Simulation summary

## tricalcium uranate (Ca3UO6) (space group R-3)
HSE results
theoretical largest Eg near the Fermi energy: 4.196 eV
theoretical HOMO-LUMO gap: 4.196 eV